Simulation summary

strontium ruthenium rhodium germanide (Sr$_{2}$RuRhGe$_{2}$) (space group P$\bar{4}$m2) | r²SCAN | volume 23.1 Å³ per atom
potassium calcium copper chloride (KCaCuCl$_{4}$) (space group P2$_{1}$/m) | r²SCAN+rVV10 shifted to the HSE06 gap | refractive index at long wavelengths 1.73 | electronic permittivity 2.98 | refractive index at 589 nm 1.75 | birefringence at long wavelengths 0.046 | birefringence at 589 nm 0.050 | Abbe number 41
Zr6ZnC4 (space group Cmcm) | r²SCAN (remark: metallic, and in good metals electrons carry most of the heat) | bulk over shear modulus 1.51 | longitudinal sound speed 7.02 km/s | transverse sound speed 4.17 km/s | mean sound speed 4.61 km/s | Debye temperature 555 K | minimum lattice thermal conductivity 1.4 W/(m K)
Zr2PdZn16 (space group R3m) | r²SCAN | field gradient Vzz (Pd) -1.64 ×10²¹ V/m² | field gradient's asymmetry (Pd) 0.00 | quadrupole coupling size (Pd) 26.2 MHz | highest NQR line (Pd) 7.85 MHz
MgAgZn2 (space group Pmmn) | r²SCAN | colour CIELAB (L*) 89 | colour CIELAB (a*) -2 | colour CIELAB (b*) -3 | colour CIELAB (C*) 4
barium yttrium neptunium oxide (Ba$_{4}$YNp$_{3}$O$_{12}$) (space group C2/m) | r²SCAN+U | nearest neighbours (Np–O) 2.11 Å | nearest neighbours (Y–O) 2.25 Å | nearest neighbours (Ba–O) 2.68 Å
Tl4CoBr6 (space group Cc) | r²SCAN+U+rVV10 | site moments (Co) 2.57 μB
silver zinc fluoride (Ag$_{2}$Zn$_{3}$F$_{8}$) (space group C2/m) | r²SCAN | electron density of states mass 0.50 m_e | effective density of conduction states at 300 K 8.8e+18 per cm³ | distance to the next conduction band 4.49 eV | hole mass 5.6 m_e | hole density of states mass 13 m_e | effective density of valence states at 300 K 1.2e+21 per cm³
barium thulium nickel oxide (BaTm$_{2}$NiO$_{5}$) (space group Immm) | r²SCAN+U | bulk over shear modulus 1.87 | longitudinal sound speed 5.54 km/s | transverse sound speed 3.10 km/s | mean sound speed 3.45 km/s | Debye temperature 434 K | minimum lattice thermal conductivity 1.2 W/(m K)
Nb$_{3}$Mo$_{2}$ intermetallic (space group I4/mmm) | r²SCAN | nearest neighbours (Nb–Mo) 2.76 Å
Nb$_{5}$Al$_{3}$ intermetallic (space group I4/mcm) | r²SCAN | volume 17.2 Å³ per atom
ScZr$_{3}$ intermetallic (space group Pmmn) | r²SCAN | nearest neighbours (Sc–Zr) 3.17 Å | nearest neighbours (Zr–Zr) 3.17 Å
gold bismuth antimonide (Au$_{2}$BiSb) (space group Pmmn) | r²SCAN+rVV10 | field gradient Vzz (Bi) 6.54 ×10²¹ V/m² | field gradient's asymmetry (Bi) 0.46 | quadrupole coupling size (Bi) 66.8 MHz | highest NQR line (Bi) 10.9 MHz | field gradient Vzz (Sb) -3.21 ×10²¹ V/m² | field gradient's asymmetry (Sb) 0.03
ScNi$_{6}$Ga$_{6}$ intermetallic (space group Immm) | r²SCAN | mean Bader basin volume (Sc) 10.9 Å³ | mean Bader basin volume (Ni) 12.5 Å³ | mean Bader basin volume (Ga) 14.0 Å³
Ag$_{2}$AuSn intermetallic (space group I$\bar{4}$m2) | r²SCAN | nearest neighbours (Ag–Ag) 2.95 Å | nearest neighbours (Ag–Au) 2.95 Å | nearest neighbours (Ag–Sn) 2.95 Å
Mn2Si4O11 (space group P-1) | r²SCAN+U | nearest neighbours (Si–O) 1.59 Å | nearest neighbours (Mn–O) 1.80 Å
Sr$_{4}$Sb$_{6}$O$_{19}$ (space group I23) | r²SCAN | nearest neighbours (Sb–O) 1.96 Å | nearest neighbours (Sr–O) 2.39 Å
Ca$_{3}$Ag$_{2}$Zn$_{4}$ intermetallic (space group C2/m) | r²SCAN | width of hyperbolic range 0.00 eV | mean interband ε2 from 800 to 2500 nm 27
Ba2YBiO6 (space group C2/m) | r²SCAN | density 7.00 g/cm³
CoBrF (space group C2/m) | r²SCAN+U+rVV10 | magnetic moment 0.00 μB per atom
actinium bismuth cadmium oxide (AcBiCd$_{2}$O$_{6}$) (space group R3) | r²SCAN | energy above hull 38 meV/atom | cohesive energy 4.26 eV/atom | density 8.25 g/cm³ | formation energy with spin-orbit coupling -1.717 eV/atom
SrPtGa2Ge (space group Imm2) | r²SCAN | unscreened plasma energy of free electrons 4.94 eV | least unscreened plasma energy over polarisations 4.27 eV | lowest plasmon 13.88 eV | sunlight absorbed by an opaque piece 43 % | daylight through a 10 nm film 21 % | width of hyperbolic range 0.00 eV
TcI2F2 (space group Immm) | r²SCAN+rVV10 | hole mass (along b) 0.91 m_e | hole mass (along a) 2.8 m_e | hole mass (along c) 6.7 m_e
strontium calcium germanide (SrCaGe$_{3}$) (space group Cmcm) | r²SCAN | electrons per atom (filled shells, Ge 4s) 1.6 | band centre from the Fermi level (filled shells, Ge 4s) -8.41 eV | electrons per atom (filled shells, Ge 4p) 3.3 | band centre from the Fermi level (filled shells, Ge 4p) -2.63 eV